Computed values

| crystal | case | functional | remark | result |
|---|---|---|---|---|
| Si(111) with one H bonded to every outermost Si atom | etch step (*Si)GeH2F + HF(g) → *SiH + GeH2F2(g) (HF breaking the last Ge-Si back bond), surface area of 1.15 nm² per cell | HSE06-D3(BJ)//r2SCAN+rVV10 | not checked against measurements | adsorption energy of the unreacted molecule (negative = exothermic) -0.38 eV; energy of reaction between the separated reactants and the separated products 0.03 eV; reaction energy before product desorption, relative to the separated reactants -0.12 eV; E_des of the gaseous product 0.15 eV |
| clean Si(001) 2×1 | reaction Si2H6(g) → Si2H5* + H* (dissociative adsorption; Si2H5 goes to the Ge atom and H to the Si atom) at the two atoms of one dimer (bare Si and bare Ge), A = 2.36 nm² per surface cell | HSE06-D3(BJ)//r2SCAN+rVV10 | not checked against measurements | precursor-state adsorption energy before reaction (negative = bound) -0.88 eV; product energy referenced to the separated reactants -2.38 eV |
| amorphous SiO2 with an areal OH density of 4.1 groups/nm² | reaction O-H* + SiH4 → O-SiH3* + H2 (first ligand exchange), A = 1.45 nm² per surface cell | ωB97M-V//r2SCAN+rVV10 | not checked against measurements; one patch of a glass that a learned potential made | precursor-state adsorption energy before reaction (negative = bound) -0.37 eV; E(separated products) − E(separated reactants) -0.84 eV; reaction energy ΔE, separated reactants → separated products, at the most favorable site found -0.97 eV; reaction energy ΔE, separated reactants → adsorbed products (before desorption) -0.88 eV; product desorption energy 0.04 eV |
| amorphous Al2O3 at zero adsorbate coverage | ligand transfer O* + Hhfac → O-H* + hfac*, which hands hfac to a top Al atom (originally bonded to 3 O), surface area of 1.11 nm² per cell | ωB97M-V//r2SCAN+rVV10 | not checked against measurements; one patch of a glass that a learned potential made | adsorption energy of the unreacted molecule (negative = exothermic) -1.47 eV; energy of reaction, separated reactants to product -2.82 eV; reaction energy (from the separated reactants to the product, in the surface's lowest form found) -3.14 eV |
| hydrogen-terminated germanium (111) with one Ge-H bond per top-layer atom | etch step (*Ge)3GeH + HBr(g) → (*Ge)2GeHBr + *GeH (HBr breaking the Ge-Ge back bond), simulation cell of 1.25 nm² | r2SCAN+rVV10 | not checked against measurements | adsorption energy of the pre-reaction complex (negative if exothermic) -0.15 eV; relative energy of the product (separated reactants = 0) 0.20 eV |